Calculated properties

Task: estimate the PBEsol result for Ir$_7$Cd (Immm).
Answer: atomic volume 15 Å³ per atom